Simulation summary

At the BEEF-vdW level, CrMoB (P4/nbm, No. 125) shows a density of electronic states g(E) within roughly 0.4 eV on either side of the Fermi level of 0.772 states/eV per atom.
At the LAK level, TaVSi2As2 (P4mm, No. 99) shows a density of electronic states g(E) within roughly 0.4 eV on either side of the Fermi level of 0.237 states/eV per atom.
At the optB86b-vdW level, Ag7Sn (Fm-3m) (remark: doubtful) shows a density of electronic states g(E) within roughly 0.4 eV on either side of the Fermi level of 0.299 states/eV per atom.
At the r2SCAN+D3(BJ) level, CaYRhPd (F-43m, No. 216) shows a density of electronic states g(E) within roughly 0.4 eV on either side of the Fermi level of 0.421 states/eV per atom.
According to DFT-LDA, PdAu12Ag3 (P4/mmm, No. 123) has a density of electronic states g(E) within roughly 0.4 eV on either side of the Fermi level of 0.309 states/eV per atom.
At the MS-PBEl level, MgFe2 (Fd-3m, No. 227) shows a density of electronic states g(E) within roughly 0.4 eV on either side of the Fermi level of 0.880 states/eV per atom, a spin polarisation near the Fermi level of -21.84 % and a maximum local spin moment of 2.103 Bohr magnetons.
At the r²SCAN level, a neutral N vacancy (next to 6 Zr) in HfZr2V2N5 (R-3m) (40-atom cell) shows a density of electronic states g(E) within roughly 0.4 eV on either side of the Fermi level of 0.518 states/eV per atom, a spin polarisation near the Fermi level of 52.61 %, a net spin magnetic moment per cell of 14.99 Bohr magnetons and a maximum local spin moment of 1.656 Bohr magnetons.
According to r2SCAN+rVV10, Pd3CuGa2 (P4/mmm, No. 123) has a density of electronic states g(E) within roughly 0.4 eV on either side of the Fermi level of 0.340 states/eV per atom.
At the HSE level, a tantalum atom occupying a cobalt lattice site (Ta(Co)) in L21 TiCo2Al (25% Ta-doped) shows a density of electronic states g(E) within roughly 0.4 eV on either side of the Fermi level of 0.461 states/eV per atom, a spin polarisation near the Fermi level of 1.24 %, a net spin magnetic moment per cell of 4.475 Bohr magnetons and a maximum local spin moment of 2.144 Bohr magnetons.
According to N12, a gold atom occupying a zinc lattice site (Au(Zn)) in Cu2ZnSnSe3Te (Cm, No. 8) (1-in-4 replacement) has a density of electronic states g(E) within roughly 0.4 eV on either side of the Fermi level of 0.267 states/eV per atom.
At the r²SCAN level, a neutral vacancy on the rhodium sublattice (V(Rh)) in HfFeRhIn (F-43m, No. 216) (supercell of 32 atoms) (remark: doubtful: the run may have ended in a false, metastable or unconverged electronic or spin state) shows a density of electronic states g(E) within roughly 0.4 eV on either side of the Fermi level of 0.828 states/eV per atom, a spin polarisation near the Fermi level of -32.20 %, a net spin magnetic moment per cell of 9.304 Bohr magnetons and a maximum local spin moment of 2.096 Bohr magnetons.
According to MVS, a mercury atom occupying a gallium lattice site (Hg(Ga)) (3-fold site) in Ga2AlN2P (P6_3mc, No. 186) (6.25% Hg-doped) has a density of electronic states g(E) within roughly 0.4 eV on either side of the Fermi level of 0.051 states/eV per atom.
At the r²SCAN level, a titanium atom occupying a zirconium lattice site (Ti(Zr)) (next to 2 Nb and 6 Rh) in Zr6NbRh5 (C2/m, No. 12) (1-in-12 replacement) shows a density of electronic states g(E) within roughly 0.4 eV on either side of the Fermi level of 0.720 states/eV per atom.
According to GAM, CuAl5 (P-6m2, No. 187) has a density of electronic states g(E) within roughly 0.4 eV on either side of the Fermi level of 0.395 states/eV per atom.
According to v2-sregTM, a vanadium atom occupying a titanium lattice site in Sr3Ti2RhO9 (P-3m1, No. 164) (1-in-6 replacement) has a density of electronic states g(E) within roughly 0.4 eV on either side of the Fermi level of 0.246 states/eV per atom, a spin polarisation near the Fermi level of -34.59 %, a net spin magnetic moment per cell of 1.993 Bohr magnetons and a maximum local spin moment of 0.386 Bohr magnetons.
According to SOGGA, an aluminum atom occupying a zinc lattice site (Al(Zn)) in Hf2PdZnGe2 (Pmc2_1, No. 26) (1-in-4 replacement) has a density of electronic states g(E) within roughly 0.4 eV on either side of the Fermi level of 0.509 states/eV per atom.